Within PBEsol with a finer k-mesh on r²SCAN+rVV10 geometries, a Pca2_1 Hf0.5Zr0.5O2(111) ferroelectric capacitor with Rh(111) electrodes under short-circuit boundary conditions (6 cation planes thick, ordered alloy, fcc Rh strained to fit the film, abrupt single-domain model, polarization counted from cubic fluorite, with 1 O added for each outermost cation at its top interface, polarized away from the top interface) (remark: the same calculation in HSE06 missed its lab check) is found to have an electron barrier Φe at the interface with negative bound polarization charge of 2.41 eV, a Φn (P pointing toward the interface) of 1.90 eV, a p-type Schottky barrier with polarisation pointing away from the interface of 1.54 eV and a Schottky barrier for holes ΦBp (P toward the contact) of 2.06 eV.